Simulation summary

At the HSEsol level, La2Pt (space group I4/mcm) (remark: without LO-TO splitting) shows a highest Γ-point phonon frequency of 127 cm-1.
At the PET-OMat-S (machine-learned potential) level, TiV2Mn3 (space group P4/mmm) (constrained to the TiNb2Mn3 lattice) (remark: without LO-TO splitting) shows a highest Γ-point phonon frequency of 286 cm-1.
According to DFT-HSE06, KBeSb (space group P-6m2) (remark: without LO-TO splitting) has a highest Γ-point phonon frequency of 513 cm-1.
According to DFT-PBEsol, Ga3AlP3N (space group R3m) (remark: without LO-TO splitting) has a highest Γ-point phonon frequency of 573 cm-1.
According to rVV10, PtNiSe4 (space group C2/m) (remark: without LO-TO splitting) has a highest Γ-point phonon frequency of 240 cm-1.
At the PET-MAD-S 1.6 (machine-learned potential) level, BaCaS2 (space group R-3m) (under biaxial strain of +1.6% in the (0001) plane) (remark: without LO-TO splitting) shows a highest Γ-point phonon frequency of 245 cm-1.
At the rVV10 level, HfZr4Se10 (space group P-3m1) (uniaxially strained by +3% along [11-20]) (remark: without LO-TO splitting) shows a highest Γ-point phonon frequency of 241 cm-1.
According to DFT-r2SCAN, GaAl4N5 (space group I4/m) (remark: without LO-TO splitting) has a highest Γ-point phonon frequency of 718 cm-1.
According to DFT-r2SCAN, Sr2ZrTiO6 (space group C2/m) (ε_biax = +1.6% in the (001) plane, all other strains zero) (remark: without LO-TO splitting) has a highest Γ-point phonon frequency of 786 cm-1.
According to DFT-HSE06, MoGa2Al (space group I4/mmm) (remark: without LO-TO splitting) has a highest Γ-point phonon frequency of 325 cm-1.
According to DFT-HSE06, Y2Ni2Te (space group P-6m2) (remark: without LO-TO splitting) has a highest Γ-point phonon frequency of 234 cm-1.
At the vdW-DF2 level, LiZn2AlSe4 (space group I-42m) (remark: without LO-TO splitting) shows a highest Γ-point phonon frequency of 336 cm-1.